Compound, Space group, System, Method, Remark, Reciprocal of the direction-averaged inverse hole effective mass [m_0]
Pb2ScNbO6, P4/mmm, -, r²SCAN, doubtful, 0.499
magnesium orthosilicate (Mg2SiO4), "P-3m1, no. 164", -, PBE+D3(BJ), -, 3.362
bismuth sulfobromide (BiSBr), -, isolated sheet, r²SCAN, -, 0.851
HfSnS4, "P-3m1, no. 164", +0.8% [11-20] uniaxial strain, r2SCAN+D3(BJ), doubtful, 0.923
HgZnSiSe2S2, P-4, +3% biaxial strain in the (110) plane, mBJ, -, 0.681
HfZrTiO6, "P3m1, no. 156", -, vdW-DF-cx, -, 0.709
SrAl2HfO6, "P4/mmm, no. 123", pressure: 1.5 GPa, GGA-PBE, doubtful, 0.858
AlB2N3, "Cmc21, no. 36", pressure: 12 GPa, AM05, doubtful, 1.166